First-principles data

Compound  Space group  Case  Theory  Result
α-As<sub>2</sub>Se<sub>3</sub>  -  substitutional Si on the As site, site 4e (3 × Se, mean bond length 2.42 Å)  r2SCAN+rVV10  distance from the Si atom to its nearest neighbour, Se (charge +1) 2.26 Å; displacement of the Si atom from the lattice site (charge +1) 0.55 Å; distance from the Si atom to its nearest neighbour, Se (charge 0) 2.31 Å; displacement of the Si atom from the lattice site (charge 0) 0.32 Å
cristobalite-like GeSe<sub>2</sub>  I-42d, No. 122  substitutional Si on the Se site  r2SCAN+rVV10  distance from the Si atom to its nearest neighbour, Se (charge +2) 2.45 Å; displacement of the Si atom from the lattice site (charge +2) 2.08 Å; distance from the Si atom to its nearest neighbour, Ge (charge +1) 2.48 Å; displacement of the Si atom from the lattice site (charge +1) 0.59 Å; distance from the Si atom to its nearest neighbour, Ge (charge 0) 2.47 Å; displacement of the Si atom from the lattice site (charge 0) 0.79 Å